## HCl* → Cl* + H* elementary step on the (110) facet of Mo₃Si (Si termination, 8.9 C/nm² precoverage), slab area 1.35 × 10⁻¹⁴ cm² per cell
rev-vdW-DF2 results
remark: the surface itself rearranges; may include a further rebuilding of the surface
length of the breaking Cl-H bond in the transition state: 1.56 Å
imaginary frequency of the transition state (magnitude, rigid slab): 758 1/cm
net atomic Bader charges summed over the adsorbate in the transition state: -0.33 e
zero-point energy correction to the forward activation energy: -0.12 eV